{"compound": "C14H14MnN2O5S2", "space_group": "C2/c", "method": "r2SCAN+rVV10", "N-projected mean phonon frequency [cm-1]": 707, "H-projected mean phonon frequency [cm-1]": 1666, "Mn-projected mean phonon frequency [cm-1]": 178, "C-projected mean phonon frequency [cm-1]": 852, "O-projected mean phonon frequency [cm-1]": 455, "S-projected mean phonon frequency [cm-1]": 312}
{"compound": "Ag5MgSbO6", "space_group": "P-31c, no. 163", "method": "DFT-r2SCAN", "Ag-projected mean phonon frequency [cm-1]": 112, "Mg-projected mean phonon frequency [cm-1]": 296, "Sb-projected mean phonon frequency [cm-1]": 223, "O-projected mean phonon frequency [cm-1]": 426}
{"compound": "8H-SiC", "space_group": "P6_3mc, no. 186", "method": "DFT-r2SCAN", "Si-projected mean phonon frequency [cm-1]": 470, "C-projected mean phonon frequency [cm-1]": 735}
{"compound": "CaLaAgTe2Se", "space_group": "Cmcm, no. 63", "method": "r2SCAN+rVV10", "Ag-projected mean phonon frequency [cm-1]": 86, "Ca-projected mean phonon frequency [cm-1]": 116, "La-projected mean phonon frequency [cm-1]": 105, "Te-projected mean phonon frequency [cm-1]": 97, "Se-projected mean phonon frequency [cm-1]": 127}